First-principles data

Crystal	Space group	System	Theory	Calculated energy gap [eV]	experimental value
orthorhombic HfTiO$_{4}$	Pmn2$_{1}$	at 2 GPa	r²SCAN	2.46	HfTiO4 (orthorhombic, Pbcn): optical gap 3.42 eV (film, annealed, indirect allowed transition, XPS Hf:Ti 0.38:0.62, optical absorption)
orthorhombic GaAlPSb	I2$_{1}$2$_{1}$2$_{1}$	+1.8% shear strain between [100] and [001]	PBE0@PBE	1.63	-